## orthorhombic yttrium thorium nitride Y2ThN (Immm)
r2SCAN+rVV10 results
ΔHf: -0.8 eV atom⁻¹

## tetragonal barium titanium oxide Ba2TiO4 (I4/mmm)
DFT (r2SCAN) results
net spin moment: 0.0 μB/atom

## Zn2SnSe4 (I-4)
hybrid DFT (HSE06) results
theoretical VBM–CBM gap: 1.8 eV

## Zr7N8 (C2/m)
r2SCAN+rVV10 results
density: 6.61 g/cm^3
energy above the lowest-energy combination of other phases: 1 meV/atom
atomisation energy per atom: 7.31 eV atom⁻¹
density of states at the Fermi energy: 0.20 per eV per atom

## hexagonal barium iron nitride Ba3FeN3 (P6_3/m)
DFT (r2SCAN) results
density: 5.35 g/cm^3
energy above the lowest-energy combination of other phases: -57 meV/atom

## melilite-type Sr2ZnGe2O7
the study of doping limits (r2SCAN, against HSE06's band edges) results
depth of the n-type pinning level below the bottom of the conduction band: 0.35 eV
p-type pinning level E_pin − E_VBM: 1.76 eV
min(n-type doping limit below CBM, p-type doping limit above VBM): 0.35 eV

## tetragonal barium cobalt germanide BaCo2Ge2 (I4/mmm)
DFT (r2SCAN) results
density: 6.58 g/cm^3
energy above the lowest-energy combination of other phases: 51 meV/atom
atomisation energy per atom: 4.16 eV atom⁻¹
density of states at the Fermi energy: 0.29 per eV per atom

## rhombohedral La4SiO2 (R-3m)
DFT (r2SCAN) results
remark: the magnetic order is undecided
net spin moment: 0.2 μB/atom

## rhombohedral thallium terbium selenide TlTbSe2 (0001) surface (R-3m)
HSE06, as a correction to r2SCAN+rVV10 results
remark: 4f levels left out
ionization energy I from DFT-HSE06: 3.78 eV
HSE06 electron affinity: 2.04 eV

## orthorhombic Y2TiO5
HSEsol results
net spin moment: 0.0 μB/atom

## cubic strontium copper antimonide Sr3Cu20Sb11 (F-43m)
DFT (r2SCAN) results
B0: 72 GPa

## monoclinic calcium vanadium oxide Ca2V2O7 (P2_1/c)
DFT (r2SCAN) results
B0: 75 GPa

## hexagonal Y10Sb3Te3 (P-62m)
r2SCAN+rVV10 results
ΔHf: -1.1 eV atom⁻¹

## orthorhombic niobium vanadium carbide NbV2C (Cmcm)
DFT (r2SCAN) results
modulus of rigidity (G): 154 GPa
Young's modulus E: 384 GPa

## monoclinic NiSiO3 (C2/c)
r2SCAN+U results
ΔHf: -2.3 eV atom⁻¹

## monoclinic barium iron tin oxide Ba24FeSn7O40 (22-1) surface (C2)
DFT (r2SCAN) results
specific surface energy: 0.6 J/m²

## Sc2Zr3O9 (C2/m)
hybrid DFT (HSE06) results
theoretical lowest direct bandgap: 3.66 eV
theoretical band gap with SOC: 3.55 eV

## triclinic strontium nickel vanadium oxide Sr23Ni24VO72 (P1)
r2SCAN+U results
theoretical VBM–CBM gap: 1.0 eV

## orthorhombic lutetium cobalt silicide Lu3Co2Si3 (021) surface (Cmcm)
DFT (r2SCAN) results
specific surface energy: 1.7 J/m²

## monoclinic lanthanum gadolinium tantalum oxide LaGd3Ta12O36 (Cm)
hybrid DFT (HSE06) results
theoretical band gap with SOC: 4.79 eV

## trigonal BiAlTeO6 (11-22) surface (P312)
r2SCAN+rVV10 results
specific surface energy: 1.2 J/m²

## cubic CaRh4Bi12 intermetallic (Im-3)
DFT (r2SCAN) results
B0: 77 GPa

## monoclinic KErW2O8, neutral Va_W
DFT (r2SCAN) results
remark: 4f moments left out
M_tot(with vacancy) − M_tot(pristine): 0.00 μ_B

## triclinic strontium zirconium tin oxide Sr3ZrSn12O16 (P1)
DFT (r2SCAN) results
ΔHf: -1.8 eV atom⁻¹